First-principles data

Q: What does r²SCAN give for Ba3Ir2O9 [P63/mmc, #194]?
A: The V/N is 15 A^3/atom.